Calculated properties

With rVV10, we obtain for a nanosheet of GeBi<sub>2</sub>SeTe<sub>3</sub> (two layers, turned 180°, Se over Bi) (remark: doubtful) a work function of 4.27 eV.

Calculations on NaAgSe [P4/nmm] (1 + 1 superlattice) with HSE06 yield a theoretical band gap of 0.81 eV.

Calculations on a nanosheet of InTe with PBE+D3(BJ) yield a lattice constant a of 4.293 Å, a mean distance to the nearest neighbour of 2.815 Å and a height between the outermost atoms of 5.598 Å.

With optB88-vdW, we obtain for Y<sub>6</sub>AlGaC<sub>2</sub> [Fm-3m] (1 + 1 superlattice) a theoretical band gap of 0.00 eV.

Calculations on MgCdZn2O4 [Pm] (1 + 1 superlattice) with PBEsol yield a hole mass (harmonic mean over directions) of 0.492 m_e.

With PBE+D3(BJ), we obtain for a sheet of Cd2PCl (two layers, parallel, Cd over a hollow) (remark: doubtful) a work function of 4.55 eV.

Calculations on Cd<sub>2</sub>ZnSeSTe [Pmm2] (1 + 1 superlattice) with PBE yield a mean distance from Se to its 4 nearest neighbours of 2.641 Å.

With PET-OMat-S (machine-learned potential), we obtain for In4P2SbAs [P-4m2] (1 + 1 superlattice) an elastic constant C44 of 32.75 GPa, a Poisson's ratio (Hill average) of 0.279, a Vickers hardness (empirical estimate) of 3.731 GPa, a longitudinal speed of sound in a polycrystal of 4.002 km/s, a transverse speed of sound in a polycrystal of 2.216 km/s and an elastic Debye temperature of 237.6 K.